Compound; Case; Method; Remark; Defect-induced shift of the same atom's O K-edge onset [eV]; O K-edge absorption centroid shift relative to the same atom without the defect [eV]
low-density amorphous InGaZnO4 (5.53 g/cm³); "O atom (neighbours In at 2.03 Å (which has 5 O), In at 2.09 Å (6 O), In at 2.16 Å (4 O); 3.35 Å from the defect) at an O vacancy (charge 0; the missing O was bonded to 3 In and 1 Ga; nearest metals In at 1.7 Å, Ga at 1.8 Å, In at 2.4 Å, In at 2.6 Å and Zn at 3.3 Å)"; r²SCAN with a full core hole; "such values missed their lab check; a learned potential made the glass"; -0.22; 0.15